Computed values

We ran PBEsol on HSE06 geometries on the nitrogen–bismuth complex (N$_\text{i}$–Bi$_\text{Si}$) in diamond cubic silicon (Fd-3m) (charge +1, spin 1/2, about Cs symmetry, nucleus: Si with 4 Si at 2.34 to 2.36 Å, 3.73 Å from the atom with the most spin, mean of 2 alike) (remark: sensitive to the k-mesh; the isotropic part lacks core polarization) and found that its ²⁹Si isotropic hyperfine coupling constant is -14.4 MHz and its ²⁹Si anisotropic HFCC A$_{aniso}$ (A∥ = A$_{iso}$ + 2A_aniso) is -2.83 MHz.

We ran DD-PBE0 on HSE06 geometries on the hydrogen–phosphorus complex (H$_\text{i}$–P$_\text{Si}$) in 3C-silicon carbide (3C polytype, charge +1, spin 1/2, about C3v symmetry, nucleus: Si with 4 C at 1.87 to 1.92 Å, 3.15 Å from the atom with the most spin, mean of 6 alike) (remark: this charge is never the stable one; the isotropic part lacks core polarization) and found that its ²⁹Si isotropic hyperfine coupling constant is -6.90 MHz and its ²⁹Si anisotropic HFCC A$_{aniso}$ (A∥ = A$_{iso}$ + 2A_aniso) is -1.55 MHz.